Task: estimate the RPBE//r²SCAN+rVV10 result for the removal of one surface atom as HfF4(g) on initially clean amorphous HfO2 after adsorption of 15.1 HF/nm² (1.20 nm² supercell) (remark: not checked against measurements; a rebuilt layer, which a real surface needn't reach; an upper bound; one patch of a glass that a learned potential made).
Answer: E_rem, lowest value among the sites found, any ligands sourced from the surface 1.34 eV

Q: What does r²SCAN+rVV10 give for the removal of one surface atom as Co(g) on initially bare CoSi2(111), ending in a Si-Co-Si trilayer, after adsorbing 0.9 Br per nm² (1.10 nm² cell) (remark: not checked against measurements; an upper bound)?
A: The E_rem, lowest value among the sites found, any ligands sourced from the surface is 6.09 eV.

Task: estimate the rev-vdW-DF2//r²SCAN+rVV10 result for the removal of one surface atom as MgCl2(g) on surface obtained from hydroxylated MgO(111) (13.1 bridging OH per nm²) by 9.8 OH-to-Cl substitutions per nm² (0.92 nm² supercell) (remark: not checked against measurements; a rebuilt layer, which a real surface needn't reach; an upper bound).
Answer: E_rem, lowest value among the sites found, any ligands sourced from the surface 3.04 eV

Q: What does rev-vdW-DF2//r²SCAN+rVV10 give for the removal of one surface atom as Ru(g) on initially bare Ru(0001), after adsorbing 1.3 I per nm² (0.76 nm² cell) (remark: not checked against measurements; an upper bound)?
A: The E_rem, lowest value among the sites found, any ligands sourced from the surface is 8.62 eV.

Task: estimate the HSE06//r²SCAN+rVV10 result for the removal of one surface atom as GeF(g) on Ge(100)-(2×1) passivated with one Cl per dimer atom, in which 4.7 Cl/nm² have been swapped for F (1.28 nm² supercell) (remark: not checked against measurements; an upper bound).
Answer: E_rem, lowest value among the sites found, any ligands sourced from the surface 4.23 eV

Task: estimate the rev-vdW-DF2//r²SCAN+rVV10 result for the removal of one surface atom as SrCl2(g) on SrO-terminated tetragonal SrTiO3(001), initially clean, with 9.9 HCl nm⁻² adsorbed (1.21 nm² supercell) (remark: not checked against measurements; a rebuilt layer, which a real surface needn't reach; an upper bound).
Answer: E_rem, lowest value among the sites found, any ligands sourced from the surface 3.28 eV

Task: estimate the RPBE//r²SCAN+rVV10 result for the removal of one surface atom as RhCl3(g) on bare Rh(111) following chlorine adsorption, 8.0 × 10¹⁴ cm⁻² Cl added (0.75 nm² supercell) (remark: not checked against measurements; an upper bound; r2SCAN+rVV10's magnetism here may be an artefact).
Answer: E_rem, lowest value among the sites found, any ligands sourced from the surface 2.82 eV

Task: estimate the HSE06//r²SCAN+rVV10 result for the removal of one surface atom as AsO(g) on clean GaAs(110) surface after uptake of 26.6 O atoms/nm² (1.35 nm² supercell) (remark: not checked against measurements; a rebuilt layer, which a real surface needn't reach; an upper bound).
Answer: E_rem, lowest value among the sites found, any ligands sourced from the surface 4.40 eV

Q: What does r²SCAN+rVV10 give for the removal of one surface atom as IrO(g) on bare Ir(111) following oxygen adsorption, 15.7 × 10¹⁴ cm⁻² O added (0.76 nm² supercell) (remark: not checked against measurements; a rebuilt layer, which a real surface needn't reach; an upper bound)?
A: The E_rem, lowest value among the sites found, any ligands sourced from the surface is 6.51 eV.

Q: What does r²SCAN+rVV10 give for the removal of one surface atom as Au(g) on bare Au(100) following hydrogen adsorption, 8.9 × 10¹⁴ cm⁻² H added (1.34 nm² supercell) (remark: not checked against measurements; an upper bound)?
A: The E_rem, lowest value among the sites found, any ligands sourced from the surface is 4.33 eV.

Q: What does HSE06//r²SCAN+rVV10 give for the removal of one surface atom as GeO(g) on O-covered buckled-dimer Si0.5Ge0.5(100)-p(2×2) (9.8 O per nm², starting from the bare surface) (1.23 nm² supercell) (remark: not checked against measurements; a rebuilt layer, which a real surface needn't reach; an upper bound; one random arrangement of the alloy)?
A: The E_rem, lowest value among the sites found, any ligands sourced from the surface is 5.88 eV.

Q: What does RPBE//r²SCAN+rVV10 give for the removal of one surface atom as SiF(g) on Si(111)(2×2) + 3.9 F/nm², adsorbed on the bare adatom–rest-atom surface (1.53 nm² supercell) (remark: not checked against measurements; an upper bound)?
A: The E_rem, lowest value among the sites found, any ligands sourced from the surface is 4.00 eV.

Task: estimate the r²SCAN+rVV10 result for the removal of one surface atom as TiBr4(g) on rearranged form of bare C54-TiSi2(001), after adsorbing 15.3 Br per nm² (1.57 nm² cell) (remark: not checked against measurements; a lower structure may exist; a rebuilt layer, which a real surface needn't reach; an upper bound; r2SCAN+rVV10's magnetism here may be an artefact).
Answer: E_rem, lowest value among the sites found, any ligands sourced from the surface 2.58 eV

Task: estimate the rev-vdW-DF2//r²SCAN+rVV10 result for the removal of one surface atom as NH3(g) on H-covered cubic TaN(100) at a coverage of 15.6 H atoms/nm², starting from the clean surface (0.77 nm² supercell) (remark: not checked against measurements; a rebuilt layer, which a real surface needn't reach; an upper bound; r2SCAN+rVV10's magnetism here may be an artefact; the slab may be too thin; the starting surface has a lower form).
Answer: E_rem, lowest value among the sites found, any ligands sourced from the surface 5.43 eV

Q: What does rev-vdW-DF2//r²SCAN+rVV10 give for the removal of one surface atom as H2O(g) on rearranged form of bare monoclinic ZrO2(001), after adsorbing 5.6 HF per nm² (1.07 nm² cell) (remark: not checked against measurements; a rebuilt layer, which a real surface needn't reach; an upper bound)?
A: The E_rem, lowest value among the sites found, any ligands sourced from the surface is 1.15 eV.

Q: What does r²SCAN+rVV10 give for the removal of one surface atom as H2O(g) on initially clean (1-102) facet of α-phase Al2O3 with HF adsorbed to a surface density of 4.1 × 10¹⁴ molecules/cm² (1.22 nm² supercell) (remark: not checked against measurements; an upper bound)?
A: The E_rem, lowest value among the sites found, any ligands sourced from the surface is 2.60 eV.

Task: estimate the rev-vdW-DF2//r²SCAN+rVV10 result for the removal of one surface atom as SiCl(g) on 4H-SiC(000-1) with a full H monolayer on the surface C atoms, after 9.2 nm⁻² of the H have been replaced by Cl (0.98 nm² supercell) (remark: not checked against measurements; a rebuilt layer, which a real surface needn't reach; an upper bound; on the hexagonally stacked one of this polytype's two terraces).
Answer: E_rem, lowest value among the sites found, any ligands sourced from the surface 6.12 eV

Q: What does rev-vdW-DF2//r²SCAN+rVV10 give for the removal of one surface atom as NO(g) on clean ZrN(100) surface after uptake of 1.2 O atoms/nm² (0.84 nm² supercell) (remark: not checked against measurements; a rebuilt layer, which a real surface needn't reach; an upper bound)?
A: The E_rem, lowest value among the sites found, any ligands sourced from the surface is 7.76 eV.

Q: What does HSE06//r²SCAN+rVV10 give for the removal of one surface atom as CCl2(g) on diamond (100) surface, initially bare with (2×1) symmetric dimers, with 2.0 × 10¹⁴ Cl atoms/cm² adsorbed (1.01 nm² supercell) (remark: not checked against measurements; an upper bound; r2SCAN+rVV10's magnetism here may be an artefact)?
A: The E_rem, lowest value among the sites found, any ligands sourced from the surface is 9.20 eV.

Task: estimate the RPBE//r²SCAN+rVV10 result for the removal of one surface atom as H2O(g) on (0001)-oriented α-quartz SiO2 taken from a bare surface of siloxane bridges to a loading of 2.8 adsorbed HCl per nm² (1.44 nm² supercell) (remark: not checked against measurements; a rebuilt layer, which a real surface needn't reach; an upper bound).
Answer: E_rem, lowest value among the sites found, any ligands sourced from the surface 2.08 eV

Task: estimate the HSE06//r²SCAN+rVV10 result for the removal of one surface atom as H2O(g) on amorphous Si2N2O slab with 1.7 NH2, 3.4 OH and 3.4 NH per square nanometre, after adsorbing 6.8 HF per square nanometre (1.18 nm² supercell) (remark: not checked against measurements; a rebuilt layer, which a real surface needn't reach; an upper bound; one patch of a glass that a learned potential made; the starting surface has a lower form).
Answer: E_rem, lowest value among the sites found, any ligands sourced from the surface 0.80 eV

Task: estimate the rev-vdW-DF2//r²SCAN+rVV10 result for the removal of one surface atom as NbH(g) on clean NbN(100) surface after uptake of 15.5 H atoms/nm² (0.78 nm² supercell) (remark: not checked against measurements; a rebuilt layer, which a real surface needn't reach; an upper bound).
Answer: E_rem, lowest value among the sites found, any ligands sourced from the surface 9.00 eV

Q: What does rev-vdW-DF2//r²SCAN+rVV10 give for the removal of one surface atom as H2O(g) on initially clean bixbyite In2O3(111) after adsorption of 5.1 HBr/nm² (1.78 nm² supercell) (remark: not checked against measurements; a rebuilt layer, which a real surface needn't reach; an upper bound)?
A: The E_rem, lowest value among the sites found, any ligands sourced from the surface is 1.17 eV.

Task: estimate the r²SCAN+rVV10 result for the removal of one surface atom as WO2Cl2(g) on half-monolayer (2×1)-O structure on W(110), with O in threefold-coordinated hollows, after adsorbing Cl at an areal density of 10.6 × 10¹⁴ cm⁻² (1.13 nm² supercell) (remark: not checked against measurements; a rebuilt layer, which a real surface needn't reach; an upper bound).
Answer: E_rem, lowest value among the sites found, any ligands sourced from the surface 2.07 eV